Simulation summary

Calculations on Al2PdTi3(100) [Cmmm, #65] (5.7 Å thick layer) with hybrid DFT (HSE06) (remark: doubtful: it includes the strain energy of another functional's geometry) yield a surface formation energy of 1.91 J/m^2.